Task: estimate the DFT-LDA result for Pd$_{5}$Pt$_{7}$Al$_{4}$ (Amm2) (remark: doubtful: it includes the strain energy of another functional's geometry).
Answer: energy of mixing from Pt3Al and Pd3Al in the P4/mbm structure -7.088 meV/atom